* NaFe2F6 [P312], face: (0 0 1): a learned potential, on slabs that it relaxed and DFT didn't weighted surface energy ⟨γ⟩ from the Wulff construction (slabs optimised with an ML potential, not with DFT) 0.49 J/m², fractional contribution of the dominant facet family to the Wulff surface area, using MLFF-relaxed rather than DFT-relaxed slabs 25 %, equilibrium morphology flatness from MLFF-optimised slabs without DFT re-optimisation 1.63, Wulff shape elongation (MLIP-relaxed slabs, no DFT relaxation) 1.01, sphericity Ψ of the Wulff construction from slabs optimized with a machine-learned interatomic potential and not with DFT 0.89, Wulff area fraction of {001} from slabs relaxed with a machine-learned potential and not with DFT 18 %